1. interstitial H in a stack of amorphous SiO2 between Ru(0001) electrodes with 1.1 more O per nm², 9.7 Å from the electrode's outer plane at interface 1, in the amorphous SiO2, 10.5×10¹³ per cm²: r2SCAN (remark: one site in one model) q at EF of the electrode 1 e, ΔN_Bader of the electrode due to the defect (positive for electrons gained) 0.55, charge state of the H atom by Bader charge partitioning 0.67 e, distance from the H atom to its nearest bonded neighbour, O 1.04 Å
2. anatase (TiO2), point defect B_i: DD-RSH-CAM nearest-neighbour B–O distance, charge state +3 1.36 Å
3. gaseous N2O, name: nitrous oxide: PBE0-D3(BJ)//ωB97X-D3(BJ) vertical ionization potential 12.84 eV, adiabatic ionisation energy 12.77 eV
4. bare TiN(100), reaction CF3C2H4SH → C3H4F3S* + H* (by S-H scission, on the surface's metal atoms), 1.16 nm² cell: RPBE//r2SCAN+rVV10 (remark: not checked against measurements) reaction energy before product desorption, relative to the separated reactants 0.11 eV
5. hydrogen-terminated silicon (111) with one Si-H bond per top-layer atom, etch step (*Si)3Si• + SF4(g) → (*Si)3SiF + SF3(g) (the dangling bond taking F from SF4), computational cell spanning 1.15 nm² in the surface plane: HSE06-D3(BJ)//r2SCAN+rVV10 with a ωB97M-V cluster correction (remark: not checked against measurements) ΔE_ads prior to reaction (< 0 when bound) -0.29 eV
6. amorphous In-Ga-Zn oxide (In:Ga:Zn = 1:3:2), O atom (bonded to 3 Ga; 2.62 Å from the defect) at interstitial H (charge -1; as H on metal; nearest metals Ga at 1.6 Å, Ga at 2.5 Å, Zn at 2.8 Å, Zn at 2.9 Å and Zn at 3.4 Å): LAK on r2SCAN geometries (remark: such values missed their lab check; a learned potential made the glass; usually not the lowest form at this charge; includes a lasting rearrangement of the glass) ¹⁷O QCC (C_Q) 6.10 MHz
7. ReOF + F channel of gas-phase ReOF2 dissociation: r2SCAN-D4//ωB97X-D3(BJ) (remark: not checked against measurements) BDE(0 K) 5.60 eV
8. an O vacancy near the interface of orthorhombic Hf0.5Zr0.5O2(100) on amorphous SiO2, 1.8 Å into the orthorhombic Hf0.5Zr0.5O2 from interface 1, total charge 0, reaction: the O vacancy + H2 → 2 H on its cations: HSE06 (remark: one path at one site in one model; an end point may not be fully relaxed; not checked against measurements) energy of the initial state with respect to the neutral site plus free H2 0.11 eV
9. NH2/NH-terminated amorphous Si3N4 (4.3 NH2/nm², 4.3 NH/nm²), reaction N-H* + Mo(PhEt)2 → N-Mo(PhEt)(PhEt·H)* (Mo(PhEt)2 = bis(ethylbenzene)molybdenum), cell footprint 1.16 nm²: ωB97M-V//r2SCAN+rVV10 (remark: r2SCAN+rVV10 missed its lab check on barriers; a lower path may exist; a structure isn't fully relaxed; its edge-sharing tetrahedra may be unusually reactive; one patch of a glass that a learned potential made; the slab has a lower form) ETS relative to the separated reactants 1.14 eV
10. an extra In atom in organosilicate glass (SiCOH) with one methyl group to each Si, charge +1, mean over cells: r2SCAN+rVV10 on r2SCAN geometries (remark: not checked against measurements; the glass is a bond-switching model) Em for migration 10 Å away from the lowest-energy site 0.88 eV
11. YWC2 [Pnma], r2SCAN structure, axes b < a < c: r2SCAN Sharvin conductance per unit area through the (001) plane 0.361 ×10¹⁵ S/m², Sharvin conductance per unit area through the (100) plane 0.252 ×10¹⁵ S/m², Sharvin conductance per unit area through the (010) plane 0.405 ×10¹⁵ S/m², Sharvin conductance per unit area through the (110) plane 0.376 ×10¹⁵ S/m², Sharvin conductance per unit area through the (101) plane 0.294 ×10¹⁵ S/m², Sharvin conductance per unit area through the (011) plane 0.398 ×10¹⁵ S/m²
12. gas-phase reaction Ir(EtCp)(CO)2 → Ir(EtCp)(CO) + CO: ωB97M(2)//PBE0-D3(BJ) (remark: not checked against measurements; a ground state's spin is unsure) ΔH_rxn at 298 K 295.0 kJ mol⁻¹
13. Pt [Fm-3m], free-standing 2.94 nm thick (111) film, 13 atomic layers, 300 K, current along [10-1]: PBEsol + non-self-consistent spin-orbit coupling (remark: not checked against measurements) ballistic conductance per unit width for a Fermi level shift of -0.2 eV 62.0 G₀/nm, ballistic conductance per unit width for a Fermi level shift of -0.1 eV 64.3 G₀/nm, ballistic conductance per unit width for a Fermi level shift of +0.1 eV 51.5 G₀/nm, ballistic conductance per unit width for a Fermi level shift of +0.2 eV 46.8 G₀/nm
14. CH2NH adsorbed on Si-terminated TiSi(210) (axes b < c < a): r2SCAN+rVV10//rev-vdW-DF2 (remark: the same calculation in rev-vdW-DF2 missed its lab check on binding energies) ΔG_ads (harmonic approximation, 200 °C, 10 Pa) -0.42 eV, ΔG_ads (harmonic approximation, 300 °C, 10 Pa) -0.14 eV, ΔG_ads (harmonic approximation, 400 °C, 10 Pa) 0.13 eV
15. bare bixbyite In2O3(111), reaction In* + BF3(g) → [1 B in In's place]* + InF3(g) at a top In atom (originally bonded to 5 O), 1.78 nm² cell: rev-vdW-DF2//r2SCAN+rVV10 (remark: not checked against measurements) ΔE of the conversion reaction 3.42 eV
16. gaseous FeCl3⁺, quintet, cation of: iron trichloride: r2SCAN-D4//ωB97X-D3(BJ) (remark: a ground state's spin is unsure) Eel(septet) − Eel(quintet) 0.11 eV
17. a-InGaZnO4 (cooling rate 270 K/ps), O atom (bonded to 2 In, 1 Ga and 1 Zn; 3.49 Å from the defect) at interstitial H (charge +1; as a hydroxyl; nearest metals Ga at 2.4 Å, In at 2.6 Å, In at 2.8 Å, Zn at 2.9 Å and Ga at 3.1 Å): r2SCAN (remark: such values missed their lab check; a learned potential made the glass) ¹⁷O QCC (C_Q) 3.00 MHz, EFG asymmetry parameter η 0.55
18. amorphous mixed oxide of indium, gallium and zinc in the atomic proportions 3:2:1, Zn atom (bonded to 5 O; 3.65 Å from the defect) at an O vacancy holding one H (charge +1; as H on metal; the missing O was bonded to 3 In and 1 Ga; nearest metals Ga at 2.1 Å, In at 2.2 Å, In at 2.3 Å, In at 2.6 Å and Zn at 3.6 Å): r2SCAN (remark: not checked against measurements; a learned potential made the glass; without the cell's charged background, about 0.2 eV higher per unit of positive charge; with the core hole its sign may differ) initial-state contribution to the Zn 1s binding energy shift from the average over Zn atoms in the defect-free film 0.09 eV, initial-state ΔBE(Zn 1s) vs. the same atom without the defect 0.04 eV
19. single gas-phase pair of neutral As and Ir atoms, lowest-lying state found, classical elastic scattering, repulsive part of the interaction, vs. relative kinetic energy: scalar-relativistic PBE0 (remark: not checked against measurements) diffusion cross-section Q⁽¹⁾ at E = 100 eV 4.66 Å², diffusion cross-section Q⁽¹⁾ at E = 300 eV 3.08 Å², diffusion cross-section Q⁽¹⁾ at E = 1000 eV 1.74 Å², diffusion cross-section Q⁽¹⁾ at E = 3000 eV 0.975 Å²
20. 3C-SiC, point defect Ni_C, neutral charge state: r2SCAN + T-matrix and Boltzmann transport (remark: this method missed its lab check; may not be converged in the phonon mesh) defect density threshold for 10% suppression of κph at T = 300 K 9.7e+17 cm⁻³, defect density threshold for 50% suppression of κph at T = 300 K 2.3e+19 cm⁻³
21. gaseous LaO, name: lanthanum monoxide: binary-encounter-Bethe (BEB) theory on Hartree-Fock orbitals with an ωB97M-V threshold (remark: not checked against measurements; Hartree-Fock's electronic state may differ from DFT's) peak electron-impact total ionization cross section (TICS) 8.25 Å², electron energy at the ionization cross section maximum 56 eV
22. non-crystalline SiBCN with 8 atom % H (represented by Si28B24N54C8H10), reaction Si-N + HF → Si-F + H-N of one molecule with one Si-N bond, at one 1.83 Å bond picked for a low product, with the attacked Si bonded to 3 N and 1 C, and the leaving N to 1 B and 2 Si at angles of 97° and 127° to the bond: r2SCAN on r2SCAN+rVV10 geometries (remark: the same calculation in r2SCAN+rVV10 missed its lab check on reaction energies; the glass is a bond-switching model; this glass's gap and easiest reactions may be those of defects) energy of reaction from the separated gas molecule and glass, negative when energetically favored -2.90 eV
23. Sc in place of one Co atom 0.7 Å below the Si-terminated CoSi2(111) surface, Sc relaxes off the site: rev-vdW-DF2 (remark: this method missed its lab check on pure metals; the thin clean slab is slightly more stable with its upper planes slid; metastable, as a structure with a displaced host atom lies lower) Sc-for-Co substitutional energy E_subst (reference states: pure solid Sc, pure ferromagnetic solid Co) 0.62 eV
24. Cu [Fm-3m], [010] step on the (100) surface, one atomic layer in height, derived from (701) without reconstruction, steps separated by terraces of width 12.5 Å: PBEsol (remark: the same calculation in r2SCAN+rVV10 missed its lab check) E_step per period along the step 308 meV, step energy per unit length 86.4 meV/Å
25. pristine W(110), MoCl5 adsorbed on a full inhibitor layer of pyrrole (bound by pyrrole → C4H4N* + ½ H2; 4.7 per nm²), 1.48 nm² surface unit cell, gas-phase pressure of 10 Pa: transition-state theory on rev-vdW-DF2//r2SCAN+rVV10 (remark: not checked against measurements; each molecule is taken to wait as the bound ion; the adsorbed precursor is ionized, so this holds only at about one per cell; with estimated vibrations) log₁₀ of the equilibrium fractional surface coverage of the undissociated molecule at 400 °C, reactions excluded -0.1
26. single Sn atom on free-standing graphene with a mono-H-terminated divacancy (4 rim atoms, one H each): rev-vdW-DF2 on r2SCAN+rVV10 geometries (remark: the same calculation in r2SCAN+rVV10 missed its lab check) depth of the deepest binding site below the free-atom energy (positive if bound) 1.20 eV, ΔETS for atom permeation, referenced to the gas-phase atom 1.62 eV, ΔE_min (ref. adatom on pristine sheet) -0.73 eV, ETS for penetration vs. adatom on the pristine sheet 2.09 eV
27. free-standing (100) slab of tetragonal (P42/nmc) Hf0.5Zr0.5O2 with 12 cation layers, indices based on a 3.6 × 3.6 × 5.2 Å unit cell, layered Hf/Zr ordering, bare surfaces: r2SCAN+rVV10 (remark: not checked against measurements; it may have no barrier to the lower form; only metastable) abs. IP polar displacement, cations vs. anions, film center 0.018 Å, absolute value of the out-of-plane polar displacement u_OOP (cations relative to anions, slab centre) 0.010 Å
28. gas-phase ion-pair formation e⁻ + MgCl(OEt) → Mg(OEt)⁺ + Cl⁻ + e⁻: PBE0-D3(BJ)//ωB97X-D3(BJ) (remark: not checked against measurements) thermochemical threshold at 0 K 8.50 eV
29. dried a-SiO2 with strained, exposed Si atoms and 1.4 free OH groups per nm², Hf atom (bonded to 4 Br, and to O of the surface) of intact adsorbed HfBr4, 0.69 nm⁻² coverage: HSE06 ΔSCF on r2SCAN+rVV10 geometries (remark: not checked against measurements; one small patch, and a learned potential made the glass; the surface is metastable, as it has a lower form; at best metastable, as a reacted form is lower; less sure for a transition metal in a compound) Hf 4f7/2 XPS peak shift in binding energy, referenced to Hf with 4 bonded Br neighbours in HfBr4 vapour -0.66 eV
30. single gas-phase pair of neutral Mg and Hf atoms, minimum-energy electronic state among those found: scalar-relativistic r2SCAN energy of the second-lowest electron configuration found relative to the lowest at r = 0.3 Å 0.06 eV, energy of the second-lowest electron configuration found relative to the lowest at r = 0.35 Å 0.43 eV, energy of the second-lowest electron configuration found relative to the lowest at r = 0.4 Å 0.58 eV, energy of the second-lowest electron configuration found relative to the lowest at r = 0.45 Å 0.43 eV, energy of the second-lowest electron configuration found relative to the lowest at r = 0.5 Å 0.35 eV, energy of the second-lowest electron configuration found relative to the lowest at r = 0.6 Å 0.26 eV
31. bare Mo(110) surface, N atom (bonded to N, and to 3 Mo of the surface; one of 2 alike) of intact adsorbed N2, 0.89 nm⁻² coverage: r2SCAN ΔSCF on r2SCAN+rVV10 geometries (remark: not checked against measurements) N 1s core-electron binding energy shift (ΔCEBE) from N-bound N in N2 vapor, vacuum-referenced by adding the adsorbate-free surface's work function -6.89 eV, initial-state contribution to the N 1s core-level shift relative to N bonded to N in gas-phase N2 (work function of the adsorbate-free surface added) -0.21 eV, final-state effect on the nitrogen 1s core-level shift from nitrogen bonded to another N atom in an isolated N2 molecule after vacuum-level alignment with the adsorbate-free surface's work function -6.68 eV
32. amorphous mixed oxide of indium, gallium and zinc in the atomic proportions 3:1:1, H atom (of a hydroxyl; nearest O at 0.979 and 2.14 Å; its O has Ga at 2.04 Å (which has 5 O), In at 2.28 Å (5 O), In at 2.34 Å (6 O)) at interstitial H (charge +1; as a hydroxyl; nearest metals Ga at 2.5 Å, Zn at 2.6 Å, In at 2.7 Å, In at 2.9 Å and In at 3.1 Å): LAK on r2SCAN geometries (remark: such values missed their lab check, which had only other elements; a learned potential made the glass) C_Q(²H) 0.255 MHz, EFG asymmetry parameter η 0.06